DFT results

## InLiPdZr (F-43m)
hybrid DFT (HSE06) results
calculated lowest direct bandgap: 1.433 eV

## BGaP2 (R3m)
DFT-PBEsol results
E_form: -0.16 eV/atom

## AgI3Na2 (Immm)
SevenNet-l3i5+D3(BJ) (machine-learned potential) results
atomic volume: 30.6 Å3/atom

## CdLi4N2 (R-3m)
PBEsol on HSE06 bands+SOC results
orientation-averaged electron mobility at 300 K: 123.6 cm² V⁻¹ s⁻¹
μn (⊥ c, T = 300 K): 140.9 cm² V⁻¹ s⁻¹
electron mobility μe in the c direction at 300 K: 89.04 cm² V⁻¹ s⁻¹
direction-averaged hole drift mobility at 300 K: 35.92 cm² V⁻¹ s⁻¹
basal-plane hole mobility at 300 K: 37.06 cm² V⁻¹ s⁻¹
μh (∥ c, 300 K): 33.64 cm² V⁻¹ s⁻¹

## LiInSSe (I212121)
DFT (r2SCAN) results
directionally averaged hole effective mass (harmonic mean): 0.545 m₀
polycrystalline shear modulus in the Voigt-Reuss-Hill approximation: 16.59 GPa
Young's modulus (Voigt–Reuss–Hill average): 43.34 GPa
Poisson's ratio (Voigt–Reuss–Hill average): 0.306
speed of sound (longitudinal, polycrystalline): 3.880 km s⁻¹

## stannite-type Cu2MgS4Sn
DFT-PBEsol results
lowest optical phonon frequency at Γ (imaginary shown as negative): 70.92 1/cm

## MgPdGa (I4mm)
DFT (r2SCAN) results
length of lattice vector a: 3.267 Å
unit-cell parameter c: 8.935 Å
volumetric mass density: 6.981 g/cm3
average nearest-neighbor distance: 2.684 Å

## As6B2GaIn3 (P3m1)
DFT (r2SCAN) results
atomic volume: 22.5 Å3/atom

## ordered Ba0.5Ca0.5Mg (P4/mmm)
MACE-MPA-0 (machine-learned potential) results
polycrystalline shear modulus in the Voigt-Reuss-Hill approximation: 13.34 GPa
Young's modulus (Voigt–Reuss–Hill average): 32.74 GPa
C11: 46.64 GPa
C12: 2.09 GPa
C13: 14.54 GPa
C33: 25.97 GPa

## FeMnPt2 (I-4m2)
hybrid DFT (HSE06) results
E_form: -0.57 eV/atom

## HfZr4Se10 (P-3m1), +3% uniaxial strain along [11-20], other dimensions held
rVV10 results
calculated lowest direct bandgap: 0.795 eV

## Mg2Pb3S5 (R-3m), +1% strain applied along the [1-100] axis
MACE-MPA-0 (machine-learned potential) results
remark: without LO-TO splitting
highest-frequency Γ mode without LO–TO splitting: 326 1/cm

## α-O (C2/m), external pressure of 4.5 GPa
PBEsol+D3(BJ) results
largest atomic spin magnetic moment: 0.810 Bohr magnetons

## Cl3FrMn (P6_3/mmc)
hybrid DFT (HSE06) results
remark: not the ground state
largest atomic spin magnetic moment: 4.615 Bohr magnetons

## chalcopyrite AgInTe2
PET-MAD-S 1.6 (machine-learned potential) results
average κL at 300 K: 1.675 W m⁻¹ K⁻¹
phonon thermal conductivity κph in the plane normal to c at 300 K: 1.663 W m⁻¹ K⁻¹
c-axis κ_lat at 300 K: 1.700 W m⁻¹ K⁻¹
isotopically pure lattice thermal conductivity κ_pure at 300 K, averaged over x, y and z: 1.679 W m⁻¹ K⁻¹
measured: thermal conductivity = 1.55 W/(m K) (chalcopyrite), thermal conductivity = 0.015 W/(cm K) (chalcopyrite)

## AuCu2Zn (I-4m2)
SG4 results
E_form: -0.14 eV/atom

## Re3TaTi2 (P3m1)
M06-SX results
calculated band gap: 0.00 eV

## InLaN3Sc (Imm2)
PBE0 results
calculated lowest direct bandgap: 2.139 eV

## HgP2 (Pna2_1), -1.5% strain applied along the [001] axis
optB88-vdW results
atomic volume: 23.2 Å3/atom

## ordered Mg0.5Hg0.5Se (I-42d), -1% strain applied along the [001] axis
hybrid DFT (HSE06) results
calculated lowest direct bandgap: 1.622 eV
strain energy Es: 0.241 meV per atom
uniaxial stress σ (positive in tension): -0.272 GPa

## S8SiV4 (F-43m)
DFT-PBEsol results
magnetic moment per atom: 0.13 Bohr magnetons per atom

## Sb2V (I4/mcm)
HISS results
remark: without LO-TO splitting
highest-frequency Γ mode without LO–TO splitting: 268 1/cm

## Ni5Sc (Cmmm)
r²SCAN+SOC results
magnetic moment per atom: 0.32 Bohr magnetons per atom

## Al4BAs5 (R3m), on the lattice of Al4BP5
revTPSS results
calculated lowest direct bandgap: 0.773 eV

## C4CaSe4 (I4_1/amd)
DFT (r2SCAN) results
lowest optical phonon frequency at Γ (imaginary shown as negative): -31.58 1/cm
average high-frequency dielectric constant: 6.598
polarization-averaged long-wavelength refractive index: 2.569

## Mo3Ru (P4/mmm)
DFT (r2SCAN) results
atomic volume: 15.2 Å3/atom

## Cd2OS (P3m1), external pressure of 0.5 GPa
SevenNet-l3i5 (machine-learned potential) results
lowest optical phonon frequency at Γ (imaginary shown as negative): 42.37 1/cm

## MnGeN2 (P63/mmc), on the lattice of CoGeN2
DFT (r2SCAN) results
N(E) within ~0.2 eV of EF: 0.261 states/eV per atom
spin polarization near the Fermi level: 2.11 %
largest atomic spin magnetic moment: 2.629 Bohr magnetons
measured: unstrained MnGeN2 (Pna21): ordered moment = 3.5 μB (for Mn, 298 K)

## Cu3Ti (Fm-3m)
EAM (force field) results
remark: without LO-TO splitting
highest-frequency Γ mode without LO–TO splitting: 262 1/cm

## RhPt2Zn (Cmmm), -4.5% biaxial strain in the (001) plane, other dimensions held
DFT-PBEsol results
remark: without LO-TO splitting
highest-frequency Γ mode without LO–TO splitting: 295 1/cm

## AuGa2Zr (P4/mmm)
DFT-PBEsol results
E_form: -0.59 eV/atom

## ordered Ba2Sb0.25P0.75 (Amm2)
hybrid DFT (HSE06) results
remark: doubtful
N(E) within ~0.4 eV of EF: 0.388 states/eV per atom